Calculated properties

triclinic C$_{10}$H$_{10}$CdI$_2$N$_{10}$ [P-1, no. 2]; r²SCAN+rVV10; per-atom electron population of the occupied H(1s) states: 0.6; VBM-referenced center of mass of the occupied H 1s partial DOS: -6.79 eV; per-atom electron population of the occupied I(5p) states: 5.6; VBM-referenced center of mass of the occupied I 5p partial DOS: -0.78 eV
Sc2RhGa3 [Fmmm]; r²SCAN; average Sc Bader charge: 1.54 e; average Rh Bader charge: -1.42 e; average Ga Bader charge: -0.55 e
tetragonal Pd$_{12}$Pt$_3$Zn [P4/mmm, no. 123]; r²SCAN; net magnetization: 0.19 T; spin polarization ratio at the Fermi level: -32 %
orthorhombic Na$_2$Pd$_3$O$_4$ [Immm, no. 71]; GW (G0W0 from r²SCAN); calculated minimum direct band gap: 1.47 eV; Z factor at the valence band edge: 0.71; Z$_{CBM}$: 0.70; calculated band gap including spin-orbit coupling: 1.47 eV; calculated direct gap E$_g$,dir with spin-orbit coupling included: 1.47 eV
monoclinic KVHSe$_2$O$_7$ [P2$_1$/m, no. 11]; r²SCAN+U; calculated energy gap: 2.13 eV
orthorhombic GaVO$_3$ [Pnma, no. 62]; r²SCAN+U; average Ga Bader charge: 1.94 e; average V Bader charge: 1.95 e; average O Bader charge: -1.30 e
Ca4BiPO [I4mm]; r²SCAN shifted to the HSE06 gap + spin-orbit coupling; calculated absorption onset energy minus bandgap: 0.17 eV; direct absorption edge (α = 10 μm⁻¹): 2.55 eV; direct-transition absorption coefficient α(589 nm): 5.0 per μm; ideal solar cell efficiency η (thickness L = 0.5 μm, direct absorption): 26.3 %
monoclinic Cu$_6$AsSe$_2$ [C2/c, no. 15]; r²SCAN; EFG tensor eigenvalue V$_{zz}$ for As: 8.89 ×10²¹ V/m²; η of the EFG at As: 0.50; magnitude of e²qQ/h at the As site: 66.9 MHz; highest nuclear quadrupole resonance frequency of arsenic: 34.8 MHz; EFG tensor eigenvalue V$_{zz}$ for Se: 11.2 ×10²¹ V/m²; η of the EFG at Se: 0.77
orthorhombic cesium permanganate [Pnma, no. 62]; r²SCAN shifted to the HSE06 gap; refractive index for 589 nm light polarised parallel to the a-axis: 2.10; index of refraction along b at a wavelength of 589 nm: 2.09; refractive index along the c axis at 589 nm: 2.09
tetragonal CaLa$_2$Mg [P4/mmm, no. 123]; r²SCAN; mean atomic volume: 36.2 Å3/atom
Nb5Co [Cmmm]; r²SCAN; net magnetization: 0.097 T; spin polarization ratio at the Fermi level: 16 %
hexagonal cobalt carbodiimide [P6$_3$/mmc, no. 194]; r²SCAN; second-order elastic constant C$_{11}$: 149 GPa; second-order elastic constant C$_{12}$: 69.6 GPa; second-order elastic constant C$_{13}$: 94.9 GPa; second-order elastic constant C$_{33}$: 437 GPa; second-order elastic constant C$_{44}$: 19.9 GPa
orthorhombic CeYSe$_3$ [Cmcm, no. 63]; r²SCAN+rVV10; average Bader volume of Ce: 21.1 Å^3; average Bader volume of Y: 14.9 Å^3; average Bader volume of Se: 32.9 Å^3
rhombohedral HgBHS [R3m, no. 160]; r²SCAN+rVV10; nearest-neighbour bond length d(B–H): 1.20 Å; nearest-neighbour bond length d(B–S): 1.95 Å; nearest-neighbour bond length d(Hg–H): 3.05 Å
rhombohedral Ba$_8$AsP$_3$Br$_4$ [R-3m, no. 166]; r²SCAN+rVV10; ΔH$_f$: -1.86 eV atom⁻¹
RuCs₃Cl₇ [P4/mbm]; r²SCAN+rVV10; average Cs Bader charge: 0.88 e; average Ru Bader charge: 1.44 e; average Cl Bader charge: -0.58 e
monoclinic Ba$_8$AuZn$_2$ [C2/m, no. 12]; r²SCAN; Zn magnetic moment: 0.07 μB
tetragonal Sc$_6$InSn [P4/mmm, no. 123]; r²SCAN; modulus of rigidity: 41.6 GPa; elastic modulus: 103 GPa; Poisson ratio: 0.24; crystallographic density D$_x$: 4.53 g/cc; inverse volume compressibility: 67.5 GPa; universal anisotropic index: 0.60
SrPdCuAl [R3m]; r²SCAN; nearest-neighbour bond length d(Pd–Al): 2.53 Å; nearest-neighbour bond length d(Cu–Al): 2.54 Å; nearest-neighbour bond length d(Sr–Cu): 3.05 Å
tetragonal Pt$_5$SnSb [P4/mmm, no. 123]; r²SCAN (remark: metallic, and in good metals electrons carry most of the heat); B/G: 4.38; longitudinal acoustic velocity: 3.94 km s⁻¹; S-wave velocity V$_S$: 1.65 km s⁻¹; average sound speed v$_{avg}$: 1.86 km s⁻¹; Debye temperature: 213 K; minimum lattice thermal conductivity: 0.60 W m-1 K-1
CaRuO3 [I4/mcm]; r²SCAN; nearest-neighbour bond length d(Ru–O): 1.97 Å; nearest-neighbour bond length d(Ca–O): 2.41 Å
monoclinic Bi$_3$O$_4$F [C2/c, no. 15]; HSE06; calculated minimum direct band gap: 3.59 eV; calculated band gap including spin-orbit coupling: 3.28 eV; calculated direct gap E$_g$,dir with spin-orbit coupling included: 3.28 eV
tetragonal Mn$_2$VF$_8$ [I-42m, no. 121]; HSE06; calculated minimum direct band gap: 2.05 eV
tetragonal BaMgRh [P4/nmm, no. 129]; r²SCAN; real part ε$_1$ of the complex permittivity for 633 nm light: -3.4; absorptive part ε$_2$ of the complex permittivity for 633 nm light: 20